Calculated properties

With r2SCAN, we obtain for CdCe$_{6}$S$_{14}$Si$_{2}$ (P3) a density of states effective mass for electrons of 7.6 m₀, an effective DOS N$_{c}$ (T = 300 K) of 5.3e+20 per cm³, an E(next same-spin CB) − E(lowest CB) of 0.00 eV, an energy offset to the CBM of the other spin channel of 0.26 eV, a m$_{h}$* (DOS) of 24 m₀ and a valence-band effective DOS at 300 K of 2.9e+21 per cm³.

Calculations on cubic perovskite Br$_{3}$CaCs with r2SCAN+rVV10 yield a density of states effective mass for electrons of 0.46 m₀, an effective DOS N$_{c}$ (T = 300 K) of 7.7e+18 per cm³, a ΔE to next CB of 0.01 eV, a m$_{h}$* of 1.8 m₀, a m$_{h}$* (DOS) of 7.0 m₀ and a valence-band effective DOS at 300 K of 4.6e+20 per cm³.

Calculations on I$_{6}$Li$_{2}$RbSb (R$\bar{3}$) with r2SCAN+rVV10 yield a density of states effective mass for electrons of 9.1 m₀, an effective DOS N$_{c}$ (T = 300 K) of 6.9e+20 per cm³, a ΔE to next CB of 0.00 eV, a m$_{h}$* of 2.2 m₀, a m$_{h}$* (DOS) of 9.2 m₀ and a valence-band effective DOS at 300 K of 7e+20 per cm³.

Calculations on Cr$_{2}$Se$_{4}$V (C2/m) with r2SCAN yield a density of states effective mass for electrons of 3.4 m₀, an effective DOS N$_{c}$ (T = 300 K) of 1.6e+20 per cm³, an E(next same-spin CB) − E(lowest CB) of 0.06 eV, a m$_{h}$* of 1.1 m₀, a m$_{h}$* (DOS) of 1.2 m₀ and a valence-band effective DOS at 300 K of 3.2e+19 per cm³.

With r2SCAN, we obtain for delta-Tm2S3 (P21/m) a density of states effective mass for electrons of 0.69 m₀, an effective DOS N$_{c}$ (T = 300 K) of 1.4e+19 per cm³, a ΔE to next CB of 0.11 eV, a m$_{h}$* of 1.1 m₀, a m$_{h}$* (DOS) of 1.1 m₀ and a valence-band effective DOS at 300 K of 2.8e+19 per cm³.

With r2SCAN+U, we obtain for CuMg$_{30}$NiO$_{32}$ (P4/mmm) a density of states effective mass for electrons of 10 m₀, an effective DOS N$_{c}$ (T = 300 K) of 8.3e+20 per cm³, an E(next same-spin CB) − E(lowest CB) of 3.18 eV, an energy offset to the CBM of the other spin channel of 2.51 eV, a m$_{h}$* of 25 m₀ and a m$_{h}$* (DOS) of 8.3 m₀.

Calculations on Na2NpSnS4 (P2/m) with r2SCAN yield a density of states effective mass for electrons of 12 m₀, an effective DOS N$_{c}$ (T = 300 K) of 1e+21 per cm³, an E(next same-spin CB) − E(lowest CB) of 0.02 eV, a m$_{h}$* of 0.88 m₀, a m$_{h}$* (DOS) of 1.9 m₀ and a valence-band effective DOS at 300 K of 6.7e+19 per cm³.

Calculations on BaH$_{6}$LaMn (F$\bar{4}$3m) with r2SCAN yield a density of states effective mass for electrons of 1.4 m₀, an effective DOS N$_{c}$ (T = 300 K) of 4e+19 per cm³, a ΔE to next CB of 0.30 eV, a m$_{h}$* of 4.1 m₀, a m$_{h}$* (DOS) of 8.6 m₀ and a valence-band effective DOS at 300 K of 6.3e+20 per cm³.

Calculations on Br$_{6}$HfLiNa (P$\bar{3}$1c) with r2SCAN+rVV10 yield a density of states effective mass for electrons of 10 m₀, an effective DOS N$_{c}$ (T = 300 K) of 8.2e+20 per cm³, a ΔE to next CB of 0.00 eV, a m$_{h}$* of 2.7 m₀, a m$_{h}$* (DOS) of 6.6 m₀ and a valence-band effective DOS at 300 K of 4.3e+20 per cm³.

Calculations on BaC$_{2}$MnO$_{6}$ (R$\bar{3}$) with r2SCAN+U yield a density of states effective mass for electrons of 1.1 m₀, an effective DOS N$_{c}$ (T = 300 K) of 2.8e+19 per cm³, an E(next same-spin CB) − E(lowest CB) of 0.22 eV, a m$_{h}$* of 2.8 m₀, a m$_{h}$* (DOS) of 5.5 m₀ and a valence-band effective DOS at 300 K of 3.3e+20 per cm³.

With r2SCAN+rVV10, we obtain for C$_{12}$H$_{16}$O$_{3}$S (P2$_{1}$) a density of states effective mass for electrons of 13 m₀, an effective DOS N$_{c}$ (T = 300 K) of 1.1e+21 per cm³, a ΔE to next CB of 0.00 eV, a m$_{h}$* (DOS) of 23 m₀, a valence-band effective DOS at 300 K of 2.7e+21 per cm³ and an energy spacing of the two uppermost valence bands of 0.00 eV.

With r2SCAN, we obtain for Na2Mn2OSe2 (I4/mmm) a density of states effective mass for electrons of 2.1 m₀, an effective DOS N$_{c}$ (T = 300 K) of 7.4e+19 per cm³, an E(next same-spin CB) − E(lowest CB) of 0.28 eV, a m$_{h}$* of 1.1 m₀, a m$_{h}$* (DOS) of 4.1 m₀ and a valence-band effective DOS at 300 K of 2.1e+20 per cm³.

Calculations on C$_{6}$H$_{10}$N$_{3}$O$_{11}$P$_{2}$Tb (C2/c) with r2SCAN+rVV10 yield a density of states effective mass for electrons of 8.2 m₀, an effective DOS N$_{c}$ (T = 300 K) of 5.9e+20 per cm³, a ΔE to next CB of 0.00 eV, a m$_{h}$* of 13 m₀, a m$_{h}$* (DOS) of 12 m₀ and a valence-band effective DOS at 300 K of 1e+21 per cm³.

With r2SCAN+rVV10, we obtain for C$_{36}$H$_{44}$ (P$\bar{1}$) a density of states effective mass for electrons of 6.9 m₀, an effective DOS N$_{c}$ (T = 300 K) of 4.6e+20 per cm³, a ΔE to next CB of 0.33 eV, a m$_{h}$* of 1.3 m₀, a m$_{h}$* (DOS) of 2.9 m₀ and a valence-band effective DOS at 300 K of 1.2e+20 per cm³.

Calculations on Bi$_{4}$SSe$_{5}$ (C2/m) with r2SCAN+rVV10 yield a density of states effective mass for electrons of 0.24 m₀, an effective DOS N$_{c}$ (T = 300 K) of 3e+18 per cm³, a ΔE to next CB of 0.52 eV, a m$_{h}$* of 0.81 m₀, a m$_{h}$* (DOS) of 2.8 m₀ and a valence-band effective DOS at 300 K of 1.2e+20 per cm³.

With r2SCAN+rVV10, we obtain for BrF$_{2}$Fr$_{3}$ (Immm) a density of states effective mass for electrons of 0.36 m₀, an effective DOS N$_{c}$ (T = 300 K) of 5.4e+18 per cm³, a ΔE to next CB of 1.51 eV, a m$_{h}$* of 3.7 m₀, a m$_{h}$* (DOS) of 5.2 m₀ and a valence-band effective DOS at 300 K of 2.9e+20 per cm³.